Calculated properties

Within PBEsol + Landauer transport, the H interstitial at the Σ9 (221)[1-10] symmetric tilt GB of RuAl (CsCl structure) (3.75 at/nm² of solute) (remark: the same calculation in r2SCAN missed its lab check on pure metals' clean boundaries; may not be converged) is found to have an added area-specific resistance vs. the undoped boundary of 0.097 fΩ m², an area-normalized resistance of 0.916 fΩ m², an average electron reflection coefficient of 55.8 % and a Landauer–Büttiker conductance per unit area of 0.6093 ×10¹⁵ S/m².

Within PBEsol + Landauer transport, Ni-doped Σ5 (210)[001] symmetric tilt grain boundary in fcc Rh (Rh-site substitution, solute areal density 3.1 nm⁻²) (remark: the same calculation in r2SCAN missed its lab check on pure metals' clean boundaries; what a magnetic solute adds depends strongly on the functional; the functionals differ on the solute's moment; may not be converged; its magnetic state is unsure) is found to have an added area-specific resistance vs. the undoped boundary of 0.098 fΩ m², an area-normalized resistance of 0.416 fΩ m², an average electron reflection coefficient of 49.3 % and a Landauer–Büttiker conductance per unit area of 1.187 ×10¹⁵ S/m².

Within LAK + Landauer transport, N at the symmetric Σ5 (310)[001] tilt GB in Mo (bcc) (interstitially segregated, 6.37 solute atoms per square nanometre) (remark: the same calculation in r2SCAN missed its lab check on pure metals' clean boundaries) is found to have an added area-specific resistance vs. the undoped boundary of 0.412 fΩ m², an area-normalized resistance of 1.11 fΩ m², an average electron reflection coefficient of 56.9 % and a Landauer–Büttiker conductance per unit area of 0.5106 ×10¹⁵ S/m².

Within r2SCAN + Landauer transport, Ta impurity at the hcp Ru (10-12)[1-210] symmetric tilt GB (Ru-site substitution, solute areal density 5.84 nm⁻²) (remark: this method missed its lab check on pure metals' clean boundaries; may not be converged) is found to have an added area-specific resistance vs. the undoped boundary of 0.074 fΩ m², an area-normalized resistance of 0.618 fΩ m², an average electron reflection coefficient of 51.8 % and a Landauer–Büttiker conductance per unit area of 0.8387 ×10¹⁵ S/m².

Within LAK + Landauer transport, N at the symmetric Σ9 (221)[1-10] tilt GB in Ir (fcc) (interstitially segregated, 1.13 solute atoms per square nanometre) (remark: the same calculation in r2SCAN missed its lab check on pure metals' clean boundaries; may not be converged) is found to have an added area-specific resistance vs. the undoped boundary of 0.037 fΩ m², an area-normalized resistance of 0.712 fΩ m², an average electron reflection coefficient of 57.8 % and a Landauer–Büttiker conductance per unit area of 0.8123 ×10¹⁵ S/m².

C at the Σ9 (111)/(-1-15)[1-10] asymmetric tilt grain boundary in fcc Cu (interstitially segregated, 3.01 solute atoms per square nanometre) was studied in PBEsol + Landauer transport (remark: the same calculation in r2SCAN missed its lab check on pure metals' clean boundaries; a lower structure may exist; may not be converged), where its added area-specific resistance vs. the undoped boundary equals 0.227 fΩ m², its area-normalized resistance equals 0.371 fΩ m², its mean reflection coefficient for electrons arriving from the (111) grain equals 28.8 %, its mean reflection coefficient for electrons arriving from the (-1-15) grain equals 30.0 % and its Landauer–Büttiker conductance per unit area equals 0.7930 ×10¹⁵ S/m².

the Σ5 (210)[001] symmetrical tilt grain boundary of CsCl-type NiAl with interstitial nitrogen (1.36 at/nm² of solute) was studied in PBEsol + Landauer transport (remark: the same calculation in r2SCAN missed its lab check on pure metals' clean boundaries; may not be converged), where its added area-specific resistance vs. the undoped boundary equals 0.091 fΩ m², its area-normalized resistance equals 0.874 fΩ m², its average electron reflection coefficient equals 47.2 % and its Landauer–Büttiker conductance per unit area equals 0.5401 ×10¹⁵ S/m².

interstitial B at the (112)[1-10] symmetric tilt grain boundary in C11b MoSi2 (1.22 at/nm² of solute) was studied in LAK + Landauer transport (remark: the same calculation in r2SCAN missed its lab check on pure metals' clean boundaries; may not be converged; sensitive to the cell, as the crystal has few channels), where its added area-specific resistance vs. the undoped boundary equals -1.5 fΩ m², its area-normalized resistance equals 14.9 fΩ m², its average electron reflection coefficient equals 63.3 % and its Landauer–Büttiker conductance per unit area equals 0.04261 ×10¹⁵ S/m².

Within LAK + Landauer transport, Mo_Co substitution at the Σ11 (113)[1-10] STGB in CaF2-type CoSi$_{2}$ (2.13 at/nm² of solute) (remark: the same calculation in r2SCAN missed its lab check on pure metals' clean boundaries; may not be converged) is found to have an added area-specific resistance vs. the undoped boundary of -0.010 fΩ m², an area-normalized resistance of 2.05 fΩ m², an average electron reflection coefficient of 62.0 % and a Landauer–Büttiker conductance per unit area of 0.3023 ×10¹⁵ S/m².

Within PBEsol + Landauer transport, P substituting for Sc at the Σ5 (310)[001] symmetric tilt grain boundary in L12 Al$_{3}$Sc (1.89 at/nm² of solute) (remark: the same calculation in r2SCAN missed its lab check on pure metals' clean boundaries; may not be converged) is found to have an added area-specific resistance vs. the undoped boundary of 0.41 fΩ m², an area-normalized resistance of 2.17 fΩ m², an average electron reflection coefficient of 55.8 % and a Landauer–Büttiker conductance per unit area of 0.2568 ×10¹⁵ S/m².